DFT results

| Formula | Space group | System | Method | Remark | Result |
|---|---|---|---|---|---|
| C14 YOs2 | P63/mmc | - | DFT (r2SCAN) | - | density of states within about 0.4 eV of the Fermi level 0.873 states/eV per atom |
| Ag3AsO4 | P-43n | Sn substituting for As, 1 in 4 | DFT (PBE) | doubtful | density of states within about 0.4 eV of the Fermi level 0.235 states/eV per atom |
| TiCoGe (titanium cobalt germanide) | P-62m | - | revPBE | - | density of states within about 0.4 eV of the Fermi level 0.789 states/eV per atom; spin polarisation near the Fermi level 5.94 %; largest spin moment on one atom 0.288 μB |
| Ti2CSn MAX phase | - | niobium atom occupying a titanium lattice site (NbTi), ε_biaxial = +1.6%, strain plane (0001) in the ordered-cell basis, doping level 1/16 | DFT (PBEsol) | - | density of states within about 0.4 eV of the Fermi level 0.513 states/eV per atom |
| anatase iridium oxide | - | neutral hydrogen in an interstitial position (H_i), supercell size: 30 atoms | DFT (PBEsol) | - | density of states within about 0.4 eV of the Fermi level 0.480 states/eV per atom |
| TiTaC2 (titanium tantalum carbide) | R-3m | - | DFT (r2SCAN) | - | density of states within about 0.4 eV of the Fermi level 0.281 states/eV per atom |
| SnReS4 (tin rhenium sulfide) | P-6m2 | neutral sulfur vacancy (VS) (next to 3 Sn), supercell size: 24 atoms | PBE+D3(BJ) | - | density of states within about 0.4 eV of the Fermi level 0.493 states/eV per atom |
| CsScCl3 (cesium scandium chloride) | P63/mmc | neutral scandium vacancy (VSc), supercell size: 30 atoms | DFT (PBE) | doubtful: the average over energy may be far from the value at the Fermi level itself, and can even change the other way | density of states within about 0.4 eV of the Fermi level 0.173 states/eV per atom |
| ordered Sn0.125Ge0.875 | Pmm2 | - | DFT (LDA) | - | density of states within about 0.4 eV of the Fermi level 0.059 states/eV per atom |
| NbSnS2 (niobium tin sulfide) | P63/mmc | - | DFT (PBE) | - | density of states within about 0.4 eV of the Fermi level 0.349 states/eV per atom |
| NbW3S8 (niobium tungsten sulfide) | Pmm2 | tellurium atom occupying a sulfur lattice site (TeS) (site 3 of 4), sublattice concentration 1/16 | PBE+D3(BJ) | - | density of states within about 0.4 eV of the Fermi level 0.251 states/eV per atom |
| Cd2SSe | R-3m | neutral S vacancy, 28-atom cell | vdW-DF2 | - | density of states within about 0.4 eV of the Fermi level 0.119 states/eV per atom |
| Ge7C | P3m1 | - | DFT (PBEsol) | doubtful | density of states within about 0.4 eV of the Fermi level 0.132 states/eV per atom |
| Nb2SSe3 | P3m1 | - | rev-vdW-DF2 | doubtful | density of states within about 0.4 eV of the Fermi level 0.709 states/eV per atom |
| ZrMoS4 (zirconium molybdenum sulfide) | P-6m2 | titanium atom occupying a zirconium lattice site (TiZr), sublattice concentration 1/4 | PBE+D3(BJ) | - | density of states within about 0.4 eV of the Fermi level 0.191 states/eV per atom |
| ordered Hf0.125Ti0.875Si | Pm | - | DFT (PBE) | - | density of states within about 0.4 eV of the Fermi level 0.402 states/eV per atom |